Computed values

| compound | case | functional | remark | effective activation Gibbs energy at 80 °C (maximum rise above the lowest preceding minimum, reactants included) [kJ/mol] | log10 of the Eyring rate constant per bond (s⁻¹) in pure water at 80 °C | effective activation Gibbs energy at 160 °C (maximum rise above the lowest preceding minimum, reactants included) [kJ/mol] | log10 of the Eyring rate constant per bond (s⁻¹) in pure water at 160 °C |
|---|---|---|---|---|---|---|---|
| the aqueous cleavage of the Ge-Si bond of Ge(SiH3)(OH)2-SiH3 (a cluster model of SiGe) by water | 1 further explicit water, in pure water, direct path with no adduct | ωB97M-V/SMD//B3LYP-D4 | this method missed its lab check; the change with temperature is unreliable; ωB97M-V's barriers for Ge and SiGe are far above those from measured etch rates | 173.6 | -12.8 | 184.4 | -9.3 |